Calculations on V2Rh2ZnIn [P4mm] with r²SCAN (remark: doubtful) yield a near-Fermi-level density of states (DOS, window half-width ≈ 0.4 eV) of 0.805 states/eV per atom.
With MS1, we obtain for SrZn2O3 [Immm] (biaxially strained by -4.5% in the (001) plane) a strain energy of 30.68 meV per atom and an average in-plane stress (tensile positive) of -9.227 GPa.